DFT results

At the DFT (r2SCAN) level, ScMgPtGa (F-43m) shows a Re ε_r at 633 nm wavelength of -4.0 and an optical dielectric constant (imaginary part, 633 nm) of 8.3. According to DFT (r2SCAN), MgIr2Al (P4/mmm) has a Re ε_r at 633 nm wavelength of 2.1 and an optical dielectric constant (imaginary part, 633 nm) of 11. According to DFT (r2SCAN), Ti3Ta2B6 (Cmmm) has a Re ε_r at 633 nm wavelength of 5.9 and an optical dielectric constant (imaginary part, 633 nm) of 18. According to DFT (r2SCAN), YAu3Al2 (Cmmm) has a Re ε_r at 633 nm wavelength of -2.2 and an optical dielectric constant (imaginary part, 633 nm) of 14. According to DFT (r2SCAN), CaRhCuGe2 (I-4m2) has a Re ε_r at 633 nm wavelength of -4.6 and an optical dielectric constant (imaginary part, 633 nm) of 6.6. At the r2SCAN+rVV10 level, SbTeSe3 (P21/m) shows a Re ε_r at 633 nm wavelength of 0.44 and an optical dielectric constant (imaginary part, 633 nm) of 9.8. At the DFT (r2SCAN) level, ErV6Sn6 (P6/mmm) shows a Re ε_r at 633 nm wavelength of 2.7 and an optical dielectric constant (imaginary part, 633 nm) of 16. At the DFT (r2SCAN) level, Y3Rh7Pt2 (R-3m) shows a Re ε_r at 633 nm wavelength of -9.9 and an optical dielectric constant (imaginary part, 633 nm) of 27. According to DFT (r2SCAN), NbFe4Sn (F-43m) has a Re ε_r at 633 nm wavelength of 3.3 and an optical dielectric constant (imaginary part, 633 nm) of 29. According to DFT (r2SCAN), Rh3Cu7 (C2/m) has a Re ε_r at 633 nm wavelength of -11 and an optical dielectric constant (imaginary part, 633 nm) of 21. At the DFT (r2SCAN) level, Hf2Zn3 (Cmcm) shows a Re ε_r at 633 nm wavelength of -1.0 and an optical dielectric constant (imaginary part, 633 nm) of 13. According to DFT (r2SCAN), ZrPtAl (P-62c) has a Re ε_r at 633 nm wavelength of 7.4 and an optical dielectric constant (imaginary part, 633 nm) of 27.